DFT results

clean (-111) face of HfO2 in the monoclinic phase, surface O atom (bonded to 3 Hf, and to Sn of the adsorbate; 0.4 Å below the adsorbate-free surface's top heavy atom) beside intact adsorbed Sn(NMe2)4, coverage 0.76 × 10¹⁴ cm⁻² by PBEsol ΔSCF on r2SCAN+rVV10 geometries (remark: its lab check passed, but had no case like this) => core-level O 1s binding energy (from the vacuum level of the adsorbate-free surface, calibrated to one measured line) 535.35 eV, core-level O 1s binding-energy shift (relative to the substrate's own line) -0.30 eV
individual tantalum atom adsorbed on the (111) surface of rhodium under an equibiaxial compressive strain of 1.5% by r2SCAN+rVV10 (remark: this method missed its lab check on metal adatoms; the slab's magnetism may be an artefact) => adsorption energy from the free atom (negative if bound) -7.955 eV
θ-Al2O3 (C2/m, no. 12), N-vacancy pair (N_O–V_Al), charge -3, spin 1/2, on the Al site with 4 O at a mean 1.77 Å and the O site with 3 Al at a mean 1.83 Å, about Cs symmetry, nucleus: Al with 6 O at 1.84 to 1.97 Å, part of the defect, 3.87 Å from the atom with the most spin by HSE06 => quadrupole coupling eQVzz/h of ²⁷Al 5.13 MHz, field-gradient asymmetry η 0.70, net spin on the atom (in its Voronoi cell) 0.000 electrons
protolytic elimination of HBr from TaBr3F2 + HF to form TaBr2F3 in the gas phase by ωB97M-V//ωB97X-D3(BJ) (remark: this method missed its lab check on transition metals' reaction enthalpies) => reaction enthalpy at 298 K -34.9 kJ/mol, Gibbs energy of reaction at 100 °C and 1 bar -40.8 kJ/mol, Gibbs energy of reaction at 200 °C and 1 bar -42.5 kJ/mol, Gibbs energy of reaction at 300 °C and 1 bar -44.2 kJ/mol, Gibbs energy of reaction at 400 °C and 1 bar -45.9 kJ/mol
the aqueous oxidation of the Ge-H bond of Ge(GeH3)2(OH)-H (a cluster model of germanium) by HO2⁻, 3 further explicit waters, etchant at 1 mol/L, one-step oxidation by ωB97M-V/SMD//B3LYP-D4 (remark: this method missed its lab check; probably too high, as this functional overestimates saddles with a long O-O bond; ωB97M-V's barriers for Ge and SiGe are far above those from measured etch rates) => Gibbs energy barrier at 25 °C (largest rise from the reactants or any minimum reached first) 116.3 kJ/mol, log10 of the Eyring rate per bond in s⁻¹ (25 °C, 1 mol/L of etchant) -7.6, log10 of the second-order Eyring rate constant per bond in L mol⁻¹ s⁻¹ (25 °C, dilute limit) -7.6
dissociation equilibrium [TiO(C4H6O6)(H2O)4]²⁺ ⇄ H⁺ + [Ti(C4H5O6)(OH)2(H2O)2]⁺ + H2O in aqueous medium, ligand, in any protonation state: L-tartrate by ωB97M-V/SMD//B3LYP-D4 with 12 explicit outer waters (remark: this method missed its lab check; the method's mean absolute error on like measurements is 1.6 log units) => pKa at 25 °C -1.5, standard Gibbs energy of reaction at 25 °C -8.4 kJ/mol
N on Si's site near the interface of SiO2 on Si0.75Ge0.25(001) strained to Si, 2.4 Å into the Si0.75Ge0.25 from interface 1 by HSE06 (remark: one site in one model; one charge is only metastable; includes a wider rearrangement of the stack; this method missed its lab check) => transition level above valence band of Si0.75Ge0.25 (+1/0) -0.05 eV
polar orthorhombic (Pca21) Hf0.25Zr0.75O2 with La on 6.25% of the cation sites and compensating vacancies on 1.56% of the O sites, relaxed lattice parameters and positions (zero stress), one Zr23Hf7La2O63 SQS, no configurational averaging by r2SCAN+rVV10 (remark: not checked against measurements) => Hill bulk modulus 199 GPa, Hill shear modulus 99 GPa
bilayer of a-Al2O3 on top of a-InGaZn4O7, added N atom (bonded to 2 Al at 1.84 to 1.94 Å, 1 Ga at 1.97 Å and 1 Zn at 2.00 Å; 1.2 Å into the amorphous Al2O3 from the interface) at an O vacancy with 2 N in place of 2 O beside it (charge +3; spin moment 1 μB; 1.3 Å into the amorphous Al2O3 from the interface) in a stack by HSE06 ΔSCF (remark: atoms' shifts narrowly missed their lab check; one small model of the interface; the mean of any spin-split line; includes a wider rearrangement of the stack; atoms move off their sites) => core-level N 1s binding energy (on a scale that puts the mean O 1s line of the amorphous Al2O3 at 531 eV, calibrated to one measured line of each element) 397.61 eV
a Si dangling bond (backed by two Si and one O) near the interface of Al-doped HfO2/SiO2 on Si(001), 0.4 Å into the Si from interface 4, the lower (001) face of Si against SiO2, total charge 0, reaction: Si• + H2 → Si-H + H by LC-ωPBE (remark: one path at one site in one model; the released atom ends up bonded, not free; an end point may not be fully relaxed; the path dips below its start; the reactants have a lower arrangement; the same calculation in HSE06 missed its lab check) => energy of the initial state relative to the neutral dangling bond alone and H2 in the gas 0.25 eV
H at an interstitial site in amorphous In-W-Zn oxide (In:W:Zn = 3:1:2 at. ratio), sample #4, 155 atoms by DD-PBE0 + transition-state theory with r2SCAN prefactors (remark: a learned potential made the glass; the activation energy is too high, to judge by measurements on In-Ga-Zn oxides) => log10 of the defect's diffusivity in cm²/s (charge +1, at 100 °C) -22.3, log10 of the defect's diffusivity in cm²/s (charge +1, at 200 °C) -18.1, log10 of the defect's diffusivity in cm²/s (charge +1, at 300 °C) -15.3, log10 of the defect's diffusivity in cm²/s (charge +1, at 400 °C) -13.4
MgO (Fm-3m, no. 225), N-Sc pair (N_O–Sc_Mg), most stable configuration of each charge state by DD-r2SCAN (remark: the supercell may bias an open shell's anisotropy; not checked against measurements) => lowest principal value of the elastic dipole (positive if it expands the crystal) (charge +1, Fermi level at the valence band top) 5.1 eV, middle principal value of the elastic dipole (positive if it expands the crystal) (charge +1, Fermi level at the valence band top) 9.3 eV, highest principal value of the elastic dipole (positive if it expands the crystal) (charge +1, Fermi level at the valence band top) 11.7 eV